Computed values

low-cristobalite SiO2 (101) facet terminated by single silanols at 4.9/nm², Y atom (in C10H10Y; bonded to 10 C, and to 2 O of the surface) of the adsorbed product of the step O-H* + YCp3 → O-Y(C5H5)2* + CpH, adsorbed at a surface density of 0.61 × 10¹⁴ per cm²
functional: HSE06 ΔSCF on r2SCAN+rVV10 geometries
remark: not checked against measurements; the product may have lower forms; less sure for a transition metal in a compound
core-level Y 3d5/2 binding-energy shift (relative to Y bonded to 15 C in gaseous YCp3): -0.26 eV

clean bixbyite Y2O3(111) surface, surface Y atom (bonded to 5 O, and to S of the adsorbate; 0.9 Å below the adsorbate-free surface's top heavy atom; one of 3 alike) beside reacted EtSH (split into C2H5S (on Y) and H (on O)), adsorbed at a surface density of 0.52 × 10¹⁴ per cm²
functional: PBEsol ΔSCF on r2SCAN+rVV10 geometries
remark: its lab check passed, but had no case like this; other products may be lower; less sure for a transition metal in a compound
XPS chemical shift of Y 3d5/2 from the substrate component: 0.13 eV